bare (111)-oriented silver surface, ordered monolayer of the carboxylic acid C3H6O2 (R-COOH → RCOO* + ½ H2, R = ethyl) / optB88-vdW on rev-vdW-DF2 geometries (remark: this kind of calculation missed its lab check) / molecular areal density of lowest energy per molecule (candidates 3.97, 4.63 and 5.56): 5.56 molecules/nm²